First-principles data

Formula  System  Functional  Al-C distance (bond that the reaction forms) [Å]  Al-C Mayer bond order (bond that the reaction forms)
intermediate of the gas-phase ligand exchange Pt(CH3)2(cod) + AlH(CH3)2 → PtH(CH3)(cod) + Al(CH3)3  singlet, with both the old and the new bonds; cod: 1,5-cyclooctadiene  ωB97X-D3(BJ)  2.11  0.61